Within r2SCAN, a (010)-oriented surface of orthorhombic Sc2Pt4AlGe (scandium platinum aluminum germanide) (No. 38) (7.0 Å film) is found to have a calculated energy gap of 0.00 eV.

Within AM05, monoclinic LaZrTaN3 (lanthanum zirconium tantalum nitride) (No. 11) is found to have a D(E) averaged from about 0.4 eV below to about 0.4 eV above EF of 0.326 states/eV per atom.

Within r2SCAN, monoclinic Ga2Al2SbP3 (No. 6) (remark: doubtful: it includes the strain energy of another functional's geometry) is found to have a formation energy per atom of -0.48 eV atom⁻¹.

monoclinic CuZnHgBSe4 (No. 5) was studied in HSE06 (remark: doubtful: it includes the strain energy of another functional's geometry), where its enthalpy of mixing ΔH_mix from the I-4 end members CuHg2BSe4 and CuZn2BSe4 equals -12.45 meV/atom.

Within HSE06, a (010)-oriented surface of monoclinic Ca4PBr5 (No. 12) (8.3 Å film) is found to have a calculated minimum direct band gap of 2.550 eV.

MgHgS2 (Pmn21) was studied in r2SCAN, where its Hill-averaged shear modulus GH equals 17.77 GPa, its Young's modulus (Voigt–Reuss–Hill average) equals 48.44 GPa, its VRH Poisson's ratio equals 0.363, its polycrystalline longitudinal elastic wave velocity vl equals 4.087 km/s, its polycrystalline transverse sound velocity equals 1.895 km/s and its elastic Debye temperature θD equals 219.5 K.

Within r2SCAN, monoclinic MgZnCdS2Se (No. 9) is found to have a mass per unit volume of 4.075 g/cm³, an average nearest-neighbour interatomic distance of 2.412 Å, a unit cell dimension a of 12.24 Å, a lattice parameter b of 7.006 Å, a lattice constant c of 6.562 Å and a conventional unit-cell parameter β of 90.09 deg.

Within r2SCAN, a (001)-oriented slab of Sr-Mg-Ag compound SrMg2Ag (about 13 Å thick, with Zn for the outermost Mg) is found to have a work function φ of 3.53 eV.